Calculated properties

When the band of the symmetric C-H stretch of CH3 bonded to Si (3 modes per cell) at the reacting site before the step O-SiMe3* + GaMe3 → O-GaMe2* + SiMe4 (earlier: SiMe3(NMe2) binds at O-H and loses NMe2 as HNMe2) on α-cristobalite SiO2(101) surface with 4.9 single silanol groups per nm² (cell covering 1.6 square nanometres) is calculated with r2SCAN+rVV10, the mean length of the bonds involved in the stretch is 1.095 Å and the longitudinal interatomic force constant (Cartesian IFC) of the bond is 30.0 eV/Å².